Crystal & Symmetry & Case & Method & Remark & Result \\
\hline
Pd3Ni7 & #12 & - & PBEsol+DMFT & - & largest lasting magnetic moment of any d shell in the paramagnetic regime 0.473 μ_B; largest unscreened (instantaneous) d-shell local moment 1.048 μ_B; quasi-particle mass in units of the bare band mass 2.674 \\
(10-11)-oriented Yb5Si3 surface & #193 & 9.5 Å thin film & HSE06 & doubtful: it includes the strain energy of another functional's geometry & surface formation energy 0.6 J/m^2 \\
niobium monoxide & #221 & point defect F_O, sublattice concentration 1/12 & PBEsol & - & near-Fermi-level density of states (DOS, window half-width ≈ 0.4 eV) 0.469 states/eV per atom \\
ZrIrP & #189 & - & r2SCAN+SOC & doubtful: it includes the strain energy of another functional's geometry & formation energy -1.2 eV per atom \\
YPt2Al & #166 & point defect Al_Pt^×, supercell of 32 atoms & optB86b-vdW & - & near-Fermi-level density of states (DOS, window half-width ≈ 0.4 eV) 0.479 states/eV per atom \\
BaSrZnAl & R3m & - & MACE-MPA-0 (machine-learned potential) & doubtful: it relaxed to a cell whose proportions differ from the given one's by over 8%; without LO-TO splitting & highest phonon wavenumber at q = 0 (without LO–TO splitting) 208 1/cm \\
LiPoO2Br & P21/m & (001) surface, 14.3 Å film & HSE06 & - & nearest-neighbor distance averaged over all atoms 2.140 Å; vertical distance between the film's topmost and bottommost nuclei 13.03 Å; shortest interatomic distance d_min 1.889 Å \\
(010)-oriented Fe5Ni surface & #12 & 7.3 Å thin film & HSE06 & not the ground state & net magnetization 2.6 Bohr magnetons per atom \\
Sc2ZnGa & #123 & point defect Pb_Ga, sublattice concentration 1/8 & HSE06 & doubtful: it includes the strain energy of another functional's geometry & ΔE_sub 0.7 eV \\
(11-20)-oriented BaAuO2 surface & #194 & 8.4 Å thin film & PBEsol & - & electron work function 4.6 eV \\
monoclinic AlNbO4 & C2/m & (001) surface, 6.2 Å film & HSE06@PBE & - & theoretical lowest direct bandgap 5.750 eV \\
full-Heusler MgPd2Sb & - & - & optB88-vdW & - & near-Fermi-level density of states (DOS, window half-width ≈ 0.4 eV) 0.319 states/eV per atom \\